Calculated properties

## triclinic Re2S3Te in P-1, I replacing S (site 2 of 3), 1 in 18
HSE06+D3(BJ) results
remark: doubtful
computed largest spacing between adjacent energy levels near the Fermi level: 0.795 eV

## B-type Sc2O3 in C2/m, Ti replacing Sc (site 2 of 3), 1 in 18
GGA-PBEsol results
computed largest spacing between adjacent energy levels near the Fermi level: 3.084 eV
computed ε(lowest unoccupied) − ε(highest occupied): 0.143 eV
expt.: undoped Sc2O3 (Ia-3): band gap 5.9 eV (single crystal)

## monoclinic CdHgZn2Se4 in Pm
GGA-PBEsol results
computed largest spacing between adjacent energy levels near the Fermi level: 0.217 eV
computed ε(lowest unoccupied) − ε(highest occupied): 0.217 eV

## orthorhombic MoBr3 in Pmmn
HSE results
computed largest spacing between adjacent energy levels near the Fermi level: 2.964 eV
computed ε(lowest unoccupied) − ε(highest occupied): 2.964 eV
largest local spin magnetic moment μ_spin: 2.121 μB

## tetragonal Ti4Pt4GeSi3 in I-42m
GGA-PBEsol results
computed largest spacing between adjacent energy levels near the Fermi level: 0.884 eV
computed ε(lowest unoccupied) − ε(highest occupied): 0.884 eV

## rhombohedral HgMnO3 in R-3, neutral vacancy on the Hg sublattice, 40-atom cell
PBE0 results
computed largest spacing between adjacent energy levels near the Fermi level: 1.925 eV
computed ε(lowest unoccupied) − ε(highest occupied): 1.114 eV
net spin magnetisation per cell: 2 μB
largest local spin magnetic moment μ_spin: 2.775 μB

## hexagonal Sr7H12Cl2 in P-6
HSE results
computed largest spacing between adjacent energy levels near the Fermi level: 4.968 eV
computed ε(lowest unoccupied) − ε(highest occupied): 4.968 eV

## InSb5Te9 in P3m1
B3LYP results
remark: doubtful
computed largest spacing between adjacent energy levels near the Fermi level: 0.616 eV
computed ε(lowest unoccupied) − ε(highest occupied): 0.616 eV